Calculated properties

At the HSE06 level, Al4AsIn8P6Sb5 (Cm) (remark: doubtful: it includes the strain energy of another functional's geometry) shows a ΔH_mix relative to In4Al2P3As3 (P3m1) and In4Al2P3Sb3 (P3m1) of 6.028 meV/atom.
According to r²SCAN+D3(BJ)-ATM, the neutral Ar interstitial in CaCuMg (Pbcm) (supercell size: 24 atoms) has a density of states N(E) averaged over approximately E_F ± 0.4 eV of 0.470 states/eV per atom.
At the HISS level, Gd2Mg3Ni2 (Cmmm) shows a total magnetic moment per atom of 2.10 Bohr magnetons per atom.
At the r²SCAN level, the (010) ordered Mg0.25Cd0.25Zn0.5Se surface (Cm) (8.2 Å thick) shows a γ_surf of 0.41 J m-2.
According to LDA, a slab model of the (100) surface of CuHfSi2 (approximately 7 Å thick) has a density of states N(E) averaged over approximately E_F ± 0.2 eV of 0.581 states/eV per atom.
According to PBEsol, ScPdAg (I4mm) has a calculated band gap of 0.00 eV.
According to r²SCAN, the (11-20) surface of MoNiCu (P-6m2) (4.1 Å film) has a density of states N(E) averaged over approximately E_F ± 0.2 eV of 1.250 states/eV per atom.
According to r²SCAN+SOC, Lu incorporated on the Y sublattice in MgP2Pt2Y (P63/mmc) (1 out of 6) has a density of states N(E) averaged over approximately E_F ± 0.4 eV of 0.329 states/eV per atom.
At the PBEsol level, Co4NiPd (P-6m2) shows a formation energy per atom of 0.06 eV atom⁻¹.
According to r²SCAN, Re incorporated on the Mn sublattice (10-fold site) in Bi3MnRh (C2/m) (1 out of 6) (remark: doubtful) has a substitution energy E_sub of 2.96 eV.
At the MACE-MPA-0 (machine-learned potential) level, Sc3ZnAl3Ge2 (P-62m) shows a mean atomic volume of 17.7 A^3/atom.
According to r²SCAN, Ga4Ir2Sr3 (C2/m) has a lowest Γ-point phonon frequency excluding acoustic modes (imaginary reported as negative) of 46.64 1/cm.
At the LDA level, AsNi5SeTe (Cmcm) (remark: doubtful: it includes the strain energy of another functional's geometry) shows a ΔH_mix relative to Ni5AsTe2 (I4/mmm) and Ni5AsSe2 (I4/mmm) of 0.622 meV/atom.
According to WC, the (100) GaNi7P2 surface (I4/mmm) (5.4 Å thick) has a calculated band gap of 0.00 eV.
At the HSE06+D3(BJ) level, a neutral Hf interstitial in Hf4SSe7 (Pm) (24-atom cell) shows a calculated max. energy gap near E_F of 0.287 eV and a calculated energy gap between occupied and unoccupied states of 0.000 eV.
According to r²SCAN, the (11-20) Ca3STe2 surface (P-3m1) (8.6 Å thick) has a γ_surf of 0.68 J m-2.